| compound | system | theory | remark | result |
|---|---|---|---|---|
| Al on W's site in a stack of monoclinic HfO2(010) between W(110) electrodes | electrode termination layer at interface 1, bonded to 2 O and 8 W atoms, sheet density 9.4×10¹³/cm² | PBEsol | one site in one model; includes another atom's leaving its site; includes a wider rearrangement of the stack; not checked against measurements | formation energy at the electrode's Fermi level (against fcc Al and bcc W) -1.03 eV |
| La on Hf's site in a stack of monoclinic HfO2(010) between TiN(001) electrodes | 4.5 Å from the electrode's outer plane at interface 1, in the monoclinic HfO2, at a site bonded to 6 O, 9.4×10¹³ per cm² | r2SCAN | one site in one model; the defect moves or rebonds away from this site; includes a wider rearrangement of the stack; not checked against measurements | ΔE_f at the electrode Fermi energy (reference states: dhcp-La, hcp-Hf) -1.61 eV |
| oxygen vacancy in a metal-insulator-metal structure with amorphous Al2O3 and Mo(110) electrodes | interface 1, a-Al2O3 side, 7.4 Å from the electrode's surface plane, site bonded to 3 Al, 8.9×10¹³ /cm² | LAK | one site in one model; includes a wider rearrangement of the stack; a lone defect's would differ; not checked against measurements | E_f(E_F,electrode) relative to molecular O2 6.25 eV; scavenging energy for moving this site's O to an interstitial site inside the electrode (negative = favourable) 5.57 eV; reaction energy for moving this site's oxygen atom to the nearer interface (negative = exothermic) 1.86 eV |
| O vacancy in a stack of monoclinic ZrO2(010) sandwiched between TiN(001) electrodes | within the monoclinic ZrO2 layer, d = 4.3 Å from the electrode's outermost plane, interface 2, 3 Zr neighbours, 9.2×10¹³ cm^-2 | LAK | one site in one model; includes a wider rearrangement of the stack; not checked against measurements | E_f(E_F,electrode) relative to molecular O2 5.56 eV; scavenging energy to move this site's O into the electrode (negative if favourable) (on an inner site of the electrode's N in its middle plane, which is pushed towards the interface or into it) 7.19 eV; gettering energy of this site's O at pre-existing N vacancies in the electrode (negative = favorable) 1.09 eV; reaction energy for moving this site's oxygen atom to the nearer interface (negative = exothermic) -0.21 eV |
| F on O's site in a stack of amorphous HfO2 between Ti3AlC(001) electrodes | 8.6 Å from the electrode's outer plane at interface 1, in the amorphous HfO2, at a site bonded to 3 Hf, 7.2×10¹³ per cm² | HSE06 | one site in one model; includes a wider rearrangement of the stack; run without spin; not checked against measurements | E_form (E_F = electrode Fermi level, μ referenced to molecular F2 and O2) 0.38 eV |
| interstitial oxygen in a stack of amorphous Al2O3 sandwiched between Ru(0001) electrodes | 8.3 Å from the outer electrode plane, interface 1, amorphous Al2O3 region, 10.5×10¹³ per cm² | LAK | one site in one model; includes a wider rearrangement of the stack; a lone defect's would differ; far spins add noise; only one void was searched; not checked against measurements | E_f(E_F,electrode) relative to molecular O2 -2.48 eV |
| W on Hf's site in a stack of orthorhombic Hf0.5Zr0.5O2 between W(001) electrodes | 1.7 Å from the electrode's outer plane at interface 1, at a site bonded to 6 O, 7.5×10¹³ per cm² | HSE06 | one site in one model; the defect moves or rebonds away from this site; includes another atom's leaving its site; a hybrid's energy for a metal is a doubtful reference; not checked against measurements | formation energy at the electrode's Fermi level (against bcc W and hcp Hf) 2.73 eV |
| La on Si's site in a stack of amorphous SiO2 between Mo(110) electrodes with 1.8 more O per nm² | 3.9 Å from the electrode's outer plane at interface 1, in the amorphous SiO2, at a site bonded to 4 O, 8.9×10¹³ per cm² | r2SCAN | one site in one model; the defect moves or rebonds away from this site; includes a wider rearrangement of the stack; not checked against measurements | formation energy at the electrode's Fermi level (against double hcp La and Si) -4.24 eV |
| interstitial O in a stack of amorphous HfO2 between TaN(001) electrodes with 4.8 more O per nm² | 3.2 Å inside the electrode from interface 1, 8.0×10¹³ per cm² | HSE06 | one site in one model; includes a wider rearrangement of the stack; not checked against measurements | E_f(E_F,electrode) relative to molecular O2 -1.77 eV |
| oxygen interstitial in a TiN(001)/amorphous Al2O3/TiN(001) sandwich with 5.2 additional oxygen atoms per nm² | distance to the outermost electrode plane 1.7 Å, interface 1, sheet density 8.6×10¹³ cm⁻² | HSE06 | one site in one model; the defect moves or rebonds away from this site; includes another atom's leaving its site; includes a wider rearrangement of the stack; not checked against measurements | E_f(E_F,electrode) relative to molecular O2 -2.01 eV |
| interstitial H in a stack of amorphous Ta2O5 between TiN(001) electrodes | 1.1 Å from the electrode's outer plane at interface 1, 8.6×10¹³ per cm² | PBEsol | one site in one model; not checked against measurements | E_f(E_F,electrode) relative to molecular H2 0.18 eV |
| interstitial O in a stack of orthorhombic Hf0.5Zr0.5O2 between TiN(111) electrodes | 6.7 Å from the electrode's outer plane at interface 1, in the orthorhombic Hf0.5Zr0.5O2, 6.3×10¹³ per cm² | HSE06 | one site in one model; the defect moves or rebonds away from this site; includes a wider rearrangement of the stack; run without spin; only one void was searched; not checked against measurements | E_f(E_F,electrode) relative to molecular O2 -5.75 eV |